1. USr2KO5 (Immm, #71): hybrid DFT (HSE06) calculated bandgap energy 3.61 eV
2. Zr9LaO20 (P1, #1): hybrid DFT (HSE06) calculated bandgap energy 2.27 eV
3. C2H6O6Zn (P2_1/c, #14): hybrid DFT (HSE06) calculated bandgap energy 6.53 eV
4. Ag2Ca2F7 (C2/m, #12): DFT (r2SCAN) calculated bandgap energy 0.72 eV
5. IrY6Cl10 (P-1, #2): r2SCAN+rVV10 calculated bandgap energy 0.00 eV
6. Cu2OCl2 (Fddd): hybrid DFT (HSE06) calculated bandgap energy 3.14 eV
7. NaP15 (P-1, #2): hybrid DFT (HSE06) calculated bandgap energy 2.04 eV
8. SrCd2Br6·8H2O (P2_12_12, #18): hybrid DFT (HSE06) calculated bandgap energy 4.33 eV
9. Ca2CdO3 (Immm): hybrid DFT (HSE06) calculated bandgap energy 3.57 eV
10. C8H8OS2 (P21): hybrid DFT (HSE06) calculated bandgap energy 4.50 eV
11. MnTlSbCl6 (P312, #149): hybrid DFT (HSE06) calculated bandgap energy 3.81 eV
12. Ga5Ag12Ca2 (R-3m, #166): DFT (r2SCAN) calculated bandgap energy 0.00 eV
13. BaF4 (R-3m, #166): hybrid DFT (HSE06) calculated bandgap energy 3.13 eV
14. TlIrCl6 (C2): r2SCAN+rVV10 calculated bandgap energy 1.39 eV
15. C12H12CoN4O4 (C2/c): hybrid DFT (HSE06) calculated bandgap energy 3.68 eV
16. TiZnSiO5 (Cc, #9): hybrid DFT (HSE06) calculated bandgap energy 4.80 eV
17. Na2Cs3I5 (Immm, #71): hybrid DFT (HSE06) calculated bandgap energy 4.74 eV
18. K3TmSb2O6 (P-3m1): hybrid DFT (HSE06) (remark: 4f levels left out) calculated bandgap energy 3.77 eV
19. H2ClI (Cm, #8): hybrid DFT (HSE06) calculated bandgap energy 4.93 eV
20. ZrAs2Se (P4mm, #99): r2SCAN+rVV10 calculated bandgap energy 0.00 eV
21. GaAuBa2Te5 (Cmc2_1, #36): r2SCAN+rVV10 calculated bandgap energy 0.00 eV
22. AuCs4I3 (Cmmm, #65): r2SCAN+rVV10 calculated bandgap energy 3.70 eV
23. EuGeS3 (P-1): hybrid DFT (HSE06) calculated bandgap energy 1.84 eV
24. MoTlKCl6 (P-31c, #163): hybrid DFT (HSE06) calculated bandgap energy 1.46 eV